When triclinic In₂Ga₄P₂SbAs₃ (P1) is calculated with PBEsol, the E_mix (ref. InGa₂PAs₂ and InGa₂PSb₂, both Imm2) is 8.623 meV atom⁻¹.